Computed values

Within PBEsol on r2SCAN geometries, Rh on Pd's site in amorphous Pd80Si20 (mean over sites) (remark: the same calculation in r2SCAN missed its lab check; a learned potential made the glass; other atoms move most in some hops; some hops don't start from their lowest state; some hops differ from the host atom's; only 2 sites gave a value; sites were chosen for an easy hop of the host's atom) is found to have a vacancy-hop activation energy relative to Pd self-diffusion (migration barrier difference minus binding energy) of 0.09 eV.

Within RPBE on r2SCAN geometries, substitutional Tl on the Pd site in amorphous Pd78Cu6Si16 (mean over sites) (remark: the same calculation in r2SCAN missed its lab check; a learned potential made the glass; only 2 sites gave a value; sites were chosen for an easy hop of the host's atom) is found to have a vacancy-hop activation energy relative to Pd self-diffusion (migration barrier difference minus binding energy) of -0.31 eV.

substitutional W on the Pd site in amorphous Pd78Cu6Si16 (mean over sites) was studied in RPBE on r2SCAN geometries (remark: the same calculation in r2SCAN missed its lab check; a learned potential made the glass; some hops differ from the host atom's; sites were chosen for an easy hop of the host's atom), where its vacancy-hop activation energy relative to Pd self-diffusion (migration barrier difference minus binding energy) equals 0.27 eV.